DFT results

* F-modified TiN(100) (N → 3 F, 1.4 per nm²), initially bare, recoil ejection of TiF2 from the surface, 9.158 eV outward normal kick, whole TiF₂ moiety with shared ligands, anchored by 4 Ti-N and 4 F-Ti bonds, Ti 1.79 Å below the highest atom, 0.71 nm² cell, 0 K, 1 trajectory: r2SCAN molecular dynamics potential energy gained by the system at time 137.66 fs 6.91 eV, potential energy gained by the system at time 171.34 fs 6.88 eV, potential energy gained by the system at time 207.83 fs 6.75 eV
* fluorinated monoclinic HfO2(-111), with 18.3 F per nm², one impact of a neutral 75 eV Ar atom, incident along the normal, aimed at a point 0.1 Å from the middle of the widest gap between the top atoms, on a line that passes 1.73 Å from F 1.0 Å above the top and 1.85 Å from F 0.3 Å above the top, slab at 0 K, depths below the host's highest atom, negative above it: r2SCAN molecular dynamics (remark: one trajectory, not a mean) potential energy gained by the system at time 0.7 fs -0.03 eV, potential energy gained by the system at time 4.1 fs -0.01 eV, potential energy gained by the system at time 7.5 fs 0.39 eV, potential energy gained by the system at time 11 fs 2.44 eV, potential energy gained by the system at time 14.5 fs 11.36 eV, potential energy gained by the system at time 19.5 fs 54.44 eV
* HBr-modified a-InGaZnO₄ (3.4 HBr per nm² added to the bare surface), recoil ejection of Br from the surface, one trajectory with 4.614 eV imparted along the outward normal to the topmost atom, Br, held to the surface by 1 Br-In bond, 1.16 nm² surface cell at 0 K: r2SCAN molecular dynamics (remark: the fragment may still share charge with the slab where its flight was stopped; a learned potential made the glass) potential energy gained by the system at time 155.8 fs 3.15 eV
* initially bare Si(100), with buckled dimers (p(2×2)), after adding 10.2 Cl per nm², one impact of a neutral 15 eV Ar atom, incident along the normal, aimed at a point 0.1 Å from the highest atom, which is Cl, on a line that passes 0.10 Å from Cl 1.0 Å above the top and 1.68 Å from Si at the top, slab at 0 K, depths below the host's highest atom, negative above it: r2SCAN molecular dynamics (remark: one trajectory, not a mean) potential energy gained by the system at time 1.3 fs -0.01 eV, potential energy gained by the system at time 8.9 fs 0.10 eV, potential energy gained by the system at time 16.7 fs 1.22 eV, potential energy gained by the system at time 25.3 fs 6.39 eV, potential energy gained by the system at time 27.5 fs 7.40 eV, potential energy gained by the system at time 66.9 fs 6.91 eV
* fluorinated wurtzite ZnO(0001), with 5.6 bridging F per nm², recoil ejection of O from the surface, 8.959 eV O recoil perpendicular to and away from the surface, site 1.69 Å below the outermost atom, 4 O–Zn surface bonds, cell area 1.08 nm², 0 K, one run: r2SCAN molecular dynamics potential energy gained by the system at time 5.26 fs 0.72 eV, potential energy gained by the system at time 10.82 fs 1.89 eV, potential energy gained by the system at time 15.9 fs 3.14 eV, potential energy gained by the system at time 23.02 fs 4.81 eV, potential energy gained by the system at time 32.09 fs 6.25 eV, potential energy gained by the system at time 43.14 fs 6.75 eV
* amorphous SiO₂ bearing F, in a rearranged configuration, one impact of a neutral 25 eV Xe atom, incident along the surface normal, aim point 0.1 Å from the topmost Si, trajectory 0.89 Å from F (0.8 Å above the top) and 0.10 Å from Si (0.4 Å below the top), T = 0 K, depth measured down from the topmost host atom (negative above): r2SCAN molecular dynamics (remark: the total energy wasn't well conserved; one trajectory, not a mean; a learned potential made the glass) potential energy gained by the system at time 101.4 fs 13.13 eV, potential energy gained by the system at time 184 fs 16.01 eV, potential energy gained by the system at time 267.2 fs 14.43 eV, potential energy gained by the system at time 392.2 fs 11.66 eV, potential energy gained by the system at time 472.9 fs 10.29 eV, potential energy gained by the system at time 513.7 fs 9.71 eV
* hydroxylated α-Al2O3(0001), with 15.3 bridging OH per nm², then modified (added HF: 0.7 per nm²), recoil ejection of F from the surface, kick along the outward normal to the F atom, which has 2 F-Al bonds to the surface and lies 3.22 Å below the highest atom, 1.37 nm² cell at 0 K, one trajectory after a recoil of 9.583 eV: r2SCAN molecular dynamics potential energy gained by the system at time 5.55 fs 0.91 eV, potential energy gained by the system at time 11.52 fs 2.20 eV, potential energy gained by the system at time 16.9 fs 2.99 eV, potential energy gained by the system at time 23.86 fs 3.78 eV, potential energy gained by the system at time 30.07 fs 4.28 eV, potential energy gained by the system at time 37.98 fs 4.73 eV
* Si₀.₅Ge₀.₅(100)(2×1) with one H at each end of every dimer, after taking up 3.3 × 10¹⁴ HF/cm², recoil ejection of H from the surface, 1.22 nm² slab at 0 K, H launched at 3.356 eV along the outward normal from 1.79 Å below the top atom, 1 bond to substrate Ge, single run: r2SCAN molecular dynamics potential energy gained by the system at time 2.25 fs 1.06 eV, potential energy gained by the system at time 5.28 fs 2.36 eV, potential energy gained by the system at time 9.82 fs 2.86 eV, potential energy gained by the system at time 16.24 fs 3.07 eV, potential energy gained by the system at time 24.46 fs 3.15 eV
* freestanding 1LG, one impact of a neutral 25 eV Ar atom, 0° off-normal, 0 K slab, initial line of flight 0.76 and 0.86 Å from two C atoms of the top layer, depth z positive into the slab from the outermost host atom: r2SCAN molecular dynamics (remark: one trajectory, not a mean) potential energy gained by the system at time 1.2 fs -0.03 eV, potential energy gained by the system at time 7.1 fs 0.28 eV, potential energy gained by the system at time 13.1 fs 2.77 eV, potential energy gained by the system at time 20 fs 10.68 eV, potential energy gained by the system at time 23.6 fs 13.53 eV, potential energy gained by the system at time 46.2 fs 13.61 eV
* clean Al(111) surface after addition of 7.3 Cl/nm², recoil ejection of AlCl from the surface, kick along the outward normal to the group fragment of 1 Al and 1 Cl as a whole with ligands that it shared with its neighbours, which has 8 Al-Al and 1 Cl-Al bonds to the surface and whose Al lies 5.72 Å below the highest atom, 0.83 nm² cell at 0 K, one trajectory after a recoil of 3.503 eV: r2SCAN molecular dynamics potential energy gained by the system at time 171.07 fs 2.29 eV, potential energy gained by the system at time 221.72 fs 2.63 eV, potential energy gained by the system at time 284.05 fs 2.63 eV, potential energy gained by the system at time 346.38 fs 2.55 eV
* bare W(110) surface, one impact of a neutral 25 eV Kr atom, normally incident, aimed 0.87 Å from a top-layer W atom and 0.84 Å from one 2.1 Å deep, substrate temperature 0 K, depths relative to the highest substrate atom, negative above it: r2SCAN molecular dynamics (remark: one trajectory, not a mean) potential energy gained by the system at time 1.3 fs -0.04 eV, potential energy gained by the system at time 9.8 fs -0.03 eV, potential energy gained by the system at time 18.4 fs 0.15 eV, potential energy gained by the system at time 27 fs 1.13 eV, potential energy gained by the system at time 36.2 fs 7.33 eV, potential energy gained by the system at time 42.9 fs 15.12 eV
* clean Mo(110) surface after addition of 3.6 N/nm², recoil ejection of MoN from the surface, MoN with its shared ligands kicked outward normal to the surface, its Mo bonded to 10 surface Mo atoms and its N atoms making 2 bonds to surface Mo, Mo 1.08 Å under the uppermost atom, 0.84 nm², 0 K, one run at 10.93 eV recoil: r2SCAN molecular dynamics potential energy gained by the system at time 134.97 fs 8.63 eV, potential energy gained by the system at time 199.18 fs 8.51 eV, potential energy gained by the system at time 232.86 fs 9.02 eV
* GaN(0001), with three Cl for every four top Ga atoms, one impact of a neutral 25 eV Ar atom, incident along the normal, on a line that passes 1.42 Å from Cl 1.8 Å above the top and 0.16 Å from Ga 0.1 Å below the top, slab at 0 K, depths below the host's highest atom, negative above it: r2SCAN molecular dynamics (remark: one trajectory, not a mean) potential energy gained by the system at time 227.9 fs 9.18 eV, potential energy gained by the system at time 438.4 fs 7.19 eV
* bare buckled-dimer Ge(100)-p(2×2) + Br (1.6 nm⁻²), recoil ejection of GeBr from the surface, recoil: 6.775 eV to whole GeBr, direction: outward normal, Ge-Ge bonds to surface: 3, depth of group's Ge below highest atom: 2.18 Å, cell: 1.28 nm², temperature: 0 K, one trajectory: r2SCAN molecular dynamics potential energy gained by the system at time 20.48 fs 0.87 eV, potential energy gained by the system at time 39.89 fs 2.17 eV, potential energy gained by the system at time 61.03 fs 3.05 eV, potential energy gained by the system at time 89.19 fs 3.72 eV, potential energy gained by the system at time 120 fs 4.34 eV, potential energy gained by the system at time 158.44 fs 4.59 eV
* bare Cu(100), recoil ejection of Cu from the surface, kick 50° from the outward normal at a random open azimuth to the Cu atom, which has 8 Cu-Cu bonds to the surface and is outermost, 1.01 nm² cell at 0 K, one trajectory after a recoil of 8.799 eV: r2SCAN molecular dynamics (remark: may be off, as the trajectory didn't conserve energy well) potential energy gained by the system at time 15.43 fs 0.95 eV, potential energy gained by the system at time 32.56 fs 1.65 eV, potential energy gained by the system at time 46.33 fs 1.83 eV, potential energy gained by the system at time 62.44 fs 2.49 eV, potential energy gained by the system at time 81.45 fs 3.10 eV, potential energy gained by the system at time 101.61 fs 3.72 eV
* structurally reorganized variant of NH₂- and NH-bearing amorphous Si₃N₄, one impact of a neutral 50 eV Ar atom, incidence angle 55° to the normal, impact parameters 1.34 Å (H, 2.4 Å below the top) and 1.36 Å (N, 3.0 Å below the top), 0 K, depth zero at the highest host atom, positive inward, negative outward: r2SCAN molecular dynamics (remark: one trajectory, not a mean; a learned potential made the glass) potential energy gained by the system at time 26.6 fs 7.50 eV, potential energy gained by the system at time 31.4 fs 6.76 eV, potential energy gained by the system at time 43.6 fs 22.42 eV, potential energy gained by the system at time 48.8 fs 21.02 eV, potential energy gained by the system at time 83.6 fs 22.85 eV, potential energy gained by the system at time 117.3 fs 19.92 eV
* hydroxylated anatase TiO2(001), with 4.7 terminal OH per nm², recoil ejection of Ti(OH) from the surface, single 16.73 eV recoil event, entire Ti(OH) fragment knocked perpendicularly away from the surface, initially held by 4 Ti–O bonds with its Ti atom 2.25 Å lower than the highest atom, lateral cell area 1.28 nm², 0 K: r2SCAN molecular dynamics potential energy gained by the system at time 89.22 fs 12.52 eV, potential energy gained by the system at time 107.56 fs 11.69 eV, potential energy gained by the system at time 124.94 fs 11.87 eV
* AlN(0001), with three F for every four top Al atoms, recoil ejection of AlF from the surface, kick along the outward normal to the group AlF as a whole with ligands that it shared with its neighbours, which has 3 Al-N and 1 F-Al bonds to the surface and whose Al lies 1.81 Å below the highest atom, 1.00 nm² cell at 0 K, one trajectory after a recoil of 13.7 eV: r2SCAN molecular dynamics potential energy gained by the system at time 104.63 fs 10.49 eV, potential energy gained by the system at time 127.31 fs 9.82 eV, potential energy gained by the system at time 163.78 fs 10.47 eV
* bare Cu2O(111), recoil ejection of O from the surface, kick along the outward normal to the O atom, which has 4 O-Cu bonds to the surface and lies 1.14 Å below the highest atom, 1.24 nm² cell at 0 K, one trajectory after a recoil of 7.456 eV: r2SCAN molecular dynamics potential energy gained by the system at time 65.62 fs 5.80 eV, potential energy gained by the system at time 86.62 fs 6.10 eV
* bare Pd(111) surface, recoil ejection of Pd from the surface, single trajectory, 5.729 eV recoil of the topmost Pd atom along the outward surface normal, 9 Pd–Pd bonds to the substrate, cell area 0.79 nm², T = 0 K: r2SCAN molecular dynamics potential energy gained by the system at time 16.53 fs 0.40 eV, potential energy gained by the system at time 34.39 fs 1.09 eV, potential energy gained by the system at time 50.47 fs 1.80 eV, potential energy gained by the system at time 72.13 fs 2.76 eV, potential energy gained by the system at time 97.93 fs 3.70 eV, potential energy gained by the system at time 124.03 fs 4.34 eV
* clean MgO(100) surface, one impact of a neutral 15 eV Ar atom, incident along the normal, aimed at a point 0.1 Å from the highest Mg atom, on a line that passes 0.10 Å from Mg at the top and 0.09 Å from O 2.1 Å below the top, slab at 0 K, depths below the host's highest atom, negative above it: r2SCAN molecular dynamics (remark: the total energy wasn't well conserved; one trajectory, not a mean) potential energy gained by the system at time 1.3 fs -0.03 eV, potential energy gained by the system at time 8.9 fs -0.05 eV, potential energy gained by the system at time 16.5 fs -0.01 eV, potential energy gained by the system at time 24.2 fs 0.83 eV, potential energy gained by the system at time 34.6 fs 7.39 eV, potential energy gained by the system at time 75.4 fs 9.27 eV